1. FeN [I4/mmm]: PBEsol+SOC D(E) averaged from about 0.4 eV below to about 0.4 eV above E_F 1.145 states/eV per atom, maximum spin magnetic moment on a single atom 1.964 μB, largest absolute orbital contribution to an atom's magnetic moment 0.038 μB
2. Cu₂HgGeTe₂SSe [Cm]: r2SCAN D(E) averaged from about 0.4 eV below to about 0.4 eV above E_F 0.144 states/eV per atom, Γ-point frequency of the computational cell's topmost phonon branch 317.3 1/cm, ΔE_mix vs. Cm Cu₂HgGeS₃Se and Cm Cu₂HgGeTe₃Se 24.84 meV per atom
3. Ru2CoNi2 [C2/m]: HSEsol (remark: doubtful: the cell isn't fully relaxed) D(E) averaged from about 0.4 eV below to about 0.4 eV above E_F 0.549 states/eV per atom, spin polarization around the Fermi energy -14.09 %, maximum spin magnetic moment on a single atom 2.063 μB, ΔE_mix vs. R3̄m Ru₂Co₃ and R3̄m Ru₂Ni₃ 22.07 meV per atom
4. Y₆Co₄NiPd [I4/mmm], -2.4% [100] uniaxial strain: r2SCAN+rVV10 D(E) averaged from about 0.4 eV below to about 0.4 eV above E_F 0.451 states/eV per atom, spin polarization around the Fermi energy 20.77 %, maximum spin magnetic moment on a single atom 1.356 μB
5. YAuAgAl [Imm2]: TM D(E) averaged from about 0.4 eV below to about 0.4 eV above E_F 0.386 states/eV per atom
6. ScTiFe₄ [F4̄3m]: PBEsol+SOC (remark: doubtful) D(E) averaged from about 0.4 eV below to about 0.4 eV above E_F 0.828 states/eV per atom, maximum spin magnetic moment on a single atom 1.917 μB, largest absolute orbital contribution to an atom's magnetic moment 0.040 μB
7. ZrSe [Cmcm]: r2SCAN+D3(BJ)-ATM+SOC D(E) averaged from about 0.4 eV below to about 0.4 eV above E_F 0.366 states/eV per atom
8. Sc₂AsSe [C2/m]: SCAN D(E) averaged from about 0.4 eV below to about 0.4 eV above E_F 0.409 states/eV per atom